DFT results

Task: estimate the ωB97X-D3(BJ) result for gaseous NClBr2 (name: dibromochloroamine).
Answer: Hirshfeld charge on the N atom -0.11 e, Hirshfeld charge on the Cl atom 0.02 e and Hirshfeld charge on each Br atom 0.05 e

Task: estimate the r2SCAN ΔSCF on HSE06 geometries result for an O atom (bonded to 2 Hf at 1.92 to 1.95 Å with an angle of 159°; 2.7 Å from the defect's centre; 0.7 Å into the monoclinic HfO2 from the interface) at an O vacancy with added 2 H (charge 0; 1.2 Å into the monoclinic HfO2 from the interface) in a stack of monoclinic HfO2(001)/amorphous SiO2 stack (remark: atoms' shifts narrowly missed their lab check; one small model of the interface).
Answer: core-level O 1s binding-energy shift (relative to the same atom without the defect) 0.19 eV